{"formula": "orthorhombic Zr3HfC4", "sg": "Cmmm, #65", "case": "Mo substituting for Hf, -2.4% biaxial strain in the (110) plane, 1/4 doping", "xc": "r2SCAN meta-GGA", "density of states within about 0.4 eV of the Fermi energy [states/eV per atom]": 0.201}
{"formula": "hexagonal Pd2As", "sg": "P-62m, #189", "xc": "SCAN", "density of states within about 0.4 eV of the Fermi energy [states/eV per atom]": 0.496}